First-principles data

| Crystal | Space group | Theory | Bulk modulus K [GPa] | experimental value |
|---|---|---|---|---|
| GaIr4Ta2Sr2 | C2/m | PET-MAD-S 1.6 (machine-learned potential) | 109 | - |
| bcc K | - | r2SCAN meta-GGA | 3 | bulk modulus 3.3 GPa (bcc) |
| Cd | Fm-3m | PBEsol+D3(BJ) | 74 | Cd (P63/mmc): bulk modulus 46 GPa (298 K) |
| ordered In0.5Ga0.5N | P4/mmm | revPBE | 159 | - |
| BaSeS | Cc | DFT-LDA | 42 | - |
| Nb2TiN3 | C2/m | PET-OMat-S (machine-learned potential) | 275 | - |
| MoTiSi2 | Pmmm | PET-MAD-S 1.6 (machine-learned potential) | 151 | - |
| FeMnPb2O6 | P4/mmm | PET-OMat-S (machine-learned potential) | 130 | - |